First-principles data

Formula	Symmetry	Method	Net magnetic moment [μB per atom]
Ba2Cu3O4F2	I4/mmm, #139	r²SCAN	0.09
ordered Ba0.75Sr0.25CoO3	Pmm2, #25	r2SCAN+U	0.00
Ti2Cr3Mn	R-3m	r²SCAN	0.00
ScNpBr6	C2/m, #12	r2SCAN+rVV10	0.50
MgMn3Pd4	Fmmm, #69	r²SCAN	0.00
Rb6ThF12	R-3	r²SCAN	0.11
SrAg2NpBr8	P-1, #2	r2SCAN+U	0.00
CeY2Cu2Al7	R-3m, #166	r²SCAN	0.00
Ca3Cu2O4Cl2	I4/mmm	r2SCAN+U	0.00
CsPtUTe3	Cmcm, #63	r2SCAN+rVV10	0.00
Na3U2HfN6	C2/m	r²SCAN	0.00
K2NpI2Cl4	I4/mmm, #139	r2SCAN+U	0.00